Computed values

Task: estimate the DFT-LDA result for the (001) surface of AuHf (P4/nmm) (18.8 Å film) (remark: doubtful: it includes the strain energy of another functional's geometry).
Answer: surface energy 2.88 J/m²